Computed values

compound, system, theory, remark, ΔE vs. bulk WZ (P63mc) + free H₂O at 0 K [meV per cation], "energy difference between the parent bulk and wurtzite (P63mc), parent minus wurtzite [meV per cation]"
10-cation-layer free-standing (110) slab of NaCl-type ZnO (Fm-3m), "2×2 surface unit cell, area 51 Å², H₂O adsorbed on both sides, 5 on each", LDA on r²SCAN+rVV10 geometries, not checked against measurements, 67.4, 216.6